First-principles data

When a free pair of neutral cesium and tantalum atoms (lowest electronic state found, relative to the separate atoms) is calculated with scalar-relativistic PBE0 (remark: not checked against measurements; lacks spin-orbit coupling, which matters here), the interaction energy (2 Å apart) is 5.627 eV, the interaction energy (2.2 Å apart) is 2.292 eV, the interaction energy (2.4 Å apart) is 0.678 eV, the interaction energy (2.6 Å apart) is -0.180 eV and the interaction energy (2.8 Å apart) is -0.630 eV. We ran DFT (r2SCAN) on silicon dangling bond with two Si neighbors and one O neighbor, near the interface between Si(001) and SiO$_2$ (1.2 Å into the Si from interface 1, total charge 0, reaction: Si-H + H2O → Si-OH + H2) (remark: one path at one site in one model; the products have a lower arrangement; not checked against measurements) and found that its reverse barrier is 1.13 eV and its reaction energy (final less initial state) is 0.19 eV. We ran r2SCAN+rVV10 on AlN(10-10), with one F on each top Al and one H on each top N, after replacing 6.5 N per nm² by 3 F each (0.93 nm² cell) (remark: a rebuilt layer, which a real surface needn't reach) and found that its highest occupied level of the slab's upper half (relative to vacuum) is -6.91 eV and its lowest unoccupied level of the slab's upper half (relative to vacuum) is -2.83 eV. We ran transition-state theory on ωB97M-V//r2SCAN+rVV10 on the reaction O-H* + Hf(NMe2)4 → O-Hf(NMe2)3* + HNMe2 (Hf(NMe2)4 = tetrakis(dimethylamido)hafnium) at a full inhibitor layer of butanal (bound by butanal + H* → C4H9O*; 3.0 per nm²), less one molecule per cell, on hydroxylated monoclinic ZrO2(-111), with 4.5 bridging OH per nm² (1.33 nm² cell, gas at 10 Pa) (remark: not checked against measurements; an unconfirmed saddle; the separated products may be too high; with estimated vibrations) and found that its log10 of the net rate per site in s⁻¹, ignoring competing reactions (150 °C) is 4.1, its log10 of the net rate per site in s⁻¹, ignoring competing reactions (250 °C) is 4.1 and its log10 of the net rate per site in s⁻¹, ignoring competing reactions (350 °C) is 4.0. We ran transition-state theory on r2SCAN+rVV10 on the reaction O-[C3H9Si]* + Ru(EtCp)2 → O-Ru(EtCp)* + [C3H9Si]EtCp (Ru(EtCp)2 = bis(ethylcyclopentadienyl)ruthenium) at a full inhibitor layer of (dimethylamino)trimethylsilane (bound by SiMe3(NMe2) + H* → SiC3H9* + C2H7N; 2.5 per nm²) on amorphous HfO2 with 6.7 OH per nm² (1.19 nm² cell, gas at 10 Pa) (remark: not checked against measurements; from a constrained structure, not a true saddle; one patch of a glass that a learned potential made; the final products' energy is unknown; with estimated vibrations) and found that its log10 of the net rate per site in s⁻¹, ignoring competing reactions (150 °C) is -51.6, its log10 of the net rate per site in s⁻¹, ignoring competing reactions (250 °C) is -42.1 and its log10 of the net rate per site in s⁻¹, ignoring competing reactions (350 °C) is -35.6. We ran DFT (r2SCAN) on Al impurity in cubic hafnium(III) nitride (space group Fm$\bar{3}$m) (rich limits set by the pure elements or spontaneous vacancies, ignoring other compounds) (remark: not checked against measurements) and found that its equilibrium activation energy of diffusion as an interstitial, from its most stable site (Hf-rich) is 9.81 eV and its equilibrium activation energy of diffusion as an interstitial, from its most stable site (N-rich) is 10.70 eV. When the 90° Shockley partial dislocation in cubic zinc monoselenide (space group F$\bar{4}$3m) (Burgers vector 1/6⟨112⟩, line along ⟨110⟩, glide plane (111), lowest core structure found, dipole array with cores 19 Å apart) is calculated with HSE06 on r2SCAN geometries (remark: not checked against measurements; a split core, whose energy depends on the cell), the line energy (core, elastic and stacking fault parts, mean of the Se and Zn cores) is 0.507 eV/Å. When gaseous TeCl(OEt) (name: chloro(ethoxo)tellurium) is calculated with ωB97X-D3(BJ), the Te-Cl distance is 2.326 Å, the Te-O distance is 1.925 Å and the Cl-Te-O angle is 98 degrees.